Computed values

## single C atom inserted into amorphous Ta50Si20N30, one cell, most favorable site, Ta–2.16/2.19/2.21/2.21/2.26/2.76 Å, ZPE neglected
PBEsol on rescaled r2SCAN geometries results
remark: not checked against measurements; a cell of the glass isn't fully settled; a most stable site has a host atom moved to another place, and a lower one may have been missed; a learned potential made the glass
lowest-energy-site solution energy per atom vs. diamond: -0.38 eV

## pristine Pt(111), O atom (in CO; bonded to C) of the adsorbed product of the step CoCp(CO)2 → Co(C5H5)(CO)* + CO*, coverage = 0.94/nm2
r2SCAN ΔSCF on r2SCAN+rVV10 geometries results
remark: not checked against measurements; not fully relaxed in its magnetic state; the product may have lower forms
E_B(O 1s) plus adsorbate-free surface work function, minus E_B of O bonded to C in gaseous CoCp(CO)2: -2.21 eV
initial-state part of the O 1s shift (relative to O bonded to C in gaseous CoCp(CO)2, after adding the adsorbate-free surface's work function): 0.54 eV
final-state (screening) part of the O 1s shift (relative to O bonded to C in gaseous CoCp(CO)2, after adding the adsorbate-free surface's work function): -2.75 eV

## homogeneous gas reaction in which GeH3Cl and AlH3 swap ligands to yield GeH4 and AlH2Cl
PBE0-D3(BJ)//ωB97X-D3(BJ) results
remark: not checked against measurements
enthalpy barrier at 298 K with respect to the free reactants on the singlet potential energy surface: -15.6 kJ mol⁻¹

## α-cristobalite SiO2(101) with 4.9 single silanols per nm², band of the bend of OH bonded to Si (mixed with the Si-O stretch of OH bonded to Si; one mode per cell) at the reacting site before the step O-HfCl3* + MeOH → O-HfCl2(OMe)* + HCl (earlier: HfCl4 binds at O-H and loses Cl as HCl), 1.6 nm² cell
DFT (PBEsol) results
remark: not checked against measurements; rough, from few k-points
infrared intensity per cell, sum of the two in-plane polarizations: 210 km/mol

## splitting of the Ge-Ge bond by aqueous F⁻ in the Ge(OH)2F-GeH3 cluster representing germanium, 1 M etchant, 3 more waters treated explicitly, associative channel
r2SCAN-D4/SMD//B3LYP-D4 results
remark: this method missed its lab check
free energy of the third intermediate, with the bond cleaved and a new group attached to the centre, with respect to the isolated reactants at 25 °C: 96.5 kJ mol⁻¹
Gibbs energy ΔG of the 2-fold H-transfer transition state TS4 referenced to the separate reactants at 25 °C: 103.3 kJ mol⁻¹
product-complex free energy at 25 °C, referenced to the free reactants: -11.3 kJ mol⁻¹

## wurtzite AlN [P63mc], Be on Al's site next to S on N's site, charge +1, spin 1/2, about Cs symmetry, nucleus: S with 1 Be at 2.04 Å and 3 Al at 2.21 to 2.30 Å, part of the defect, 3.11 Å from the atom with the most spin
HSE06 hybrid DFT results
remark: the isotropic part lacks core polarization
³³S principal hyperfine coupling constant of smallest magnitude: 3.72 MHz
sulfur-33 hyperfine interaction principal value of second-largest magnitude: 3.80 MHz
largest-magnitude principal component of A(³³S): 16.4 MHz

## β-Si3N4(0001) terminated with 6.0 NH2 and 6.0 NH groups per nm², reaction N-SiH2(NHtBu)* + H → N-SiH(NHtBu)* + H2 (hydrogen abstraction by a radical; following N-H* + SiH2(NHtBu)2 → N-SiH2(NHtBu)* + tBuNH2; the grafted Si is bonded to one NH of the surface), simulation cell of area 1.50 nm²
HSE06-D3(BJ)//r2SCAN+rVV10 with a CCSD(T) cluster correction results
remark: not checked against measurements
E(TS) − E(adsorbed reactants): 0.06 eV
ΔE‡ relative to separated reactants: 0.02 eV
transition-state energy relative to the adsorbed products: 0.57 eV
effective activation barrier E_eff (maximum height of any state above any preceding state, desorption included): 0.06 eV

## wurtzite ZnO(10-10) bearing 11.9 F per nm² after fluorination, surface Zn atom (bonded to 2 O and F, and to F of the adsorbate; 2.7 Å below the adsorbate-free surface's top heavy atom) beside reacted WF6 (split into F5W (on O and Zn) and F (on Zn)), coverage = 0.75/nm2
PBEsol ΔSCF on r2SCAN+rVV10 geometries results
remark: its lab check passed, but had no case like this; the surface is metastable, as it has a lower form; its calibration, in a metal, may not carry over; other products may be lower
E_B(Zn 2p3/2) (adsorbate-free surface E_vac = 0, calibrated to one experimental line): 1028.35 eV